First-principles data

| Compound | Symmetry | Case | Theory | Remark | E_f [eV] |
|---|---|---|---|---|---|
| PdAg2F6 | P-31m | neutral fluorine-site vacancy, 27-atom simulation cell, with respect to the elemental phases | r²SCAN | - | 2.8 |
| YAl | Pm-3m | neutral antisite aluminum on the yttrium sublattice, 32-atom supercell, Al-rich conditions | vdW-DF-cx | doubtful: it includes the strain energy of another functional's geometry | 0.3 |
| Al2B4N5As | R3 | neutral boron interstitial, 48-atom simulation cell, with respect to the elemental phases | r2SCAN+rVV10 | - | 2.5 |
| ordered In1.5Al0.5O3 | P-6m2 | neutral oxygen-site vacancy (next to 4 In), 30-atom simulation cell, with respect to the elemental phases | LDA | doubtful: it includes the strain energy of another functional's geometry | 3.8 |
| fluorite UO2 | - | neutral oxygen interstitial, 24-atom supercell, O-rich conditions | SCAN+rVV10 | doubtful: it includes the strain energy of another functional's geometry | -2.1 |
| Cd7S5Se2 | I-4m2 | neutral cadmium-site vacancy (site 1 of 4), 28-atom simulation cell, with respect to the elemental phases | GAM | doubtful: it includes the strain energy of another functional's geometry | 3.4 |
| Sc8As3Te3Se | R-3m | neutral H interstitial, 30-atom cell, from the pure elements | SevenNet-0 (machine-learned potential) | - | -1.2 |
| Hf2V3Co | R-3m | neutral hafnium-site vacancy, 24-atom simulation cell, with respect to the elemental phases | BEEF-vdW | doubtful: it includes the strain energy of another functional's geometry | 4.6 |
| Ga5AlP3As3 | P3m1 | neutral arsenic-site vacancy (site 2 of 3), 36-atom simulation cell, with respect to the elemental phases | r²SCAN | doubtful | 3.6 |
| Ga4NPAs2 | P-4m2 | neutral antisite nitrogen on the phosphorus sublattice, 32-atom simulation cell, with respect to the elemental phases | r²SCAN | - | 1.0 |
| HfZrSSe3 | P2/m | neutral zirconium-site vacancy (next to 2 S and 4 Se), 24-atom simulation cell, with respect to the elemental phases | rVV10 | - | 6.8 |
| TaNb7As3P5 | C2 | neutral arsenic-site vacancy (next to 6 Nb), 32-atom simulation cell, with respect to the elemental phases | r2SCAN-L | doubtful: it includes the strain energy of another functional's geometry | 3.7 |